NaAuGeTe3 [P21/m] was studied in r2SCAN+rVV10, where its density of states at the Fermi level with spin-orbit coupling equals 0.19 per eV per atom.
Ruddlesden-Popper Sr3Mn2O7 was studied in GW (G₀W₀@r2SCAN), where its theoretical band gap equals 2.6 eV.
Within r2SCAN+rVV10, SrCaCdAsP [Cmc21] is found to have an electron density-of-states effective mass of 0.58 m_e, a Nc at 300 K of 1.1e+19 cm⁻³, a splitting between the lowest and second-lowest conduction bands of 0.28 eV, a mh* of 0.50 m_e, a m*_DOS,h of 0.65 m_e and an effective density of states in the valence band at 300 K of 1.3e+19 cm⁻³.
Sr3CaRh intermetallic [C2221] was studied in r2SCAN+rVV10, where its avg. Bader charge (Sr) equals 0.69 e, its avg. Bader charge (Ca) equals 0.93 e and its avg. Bader charge (Rh) equals -2.99 e.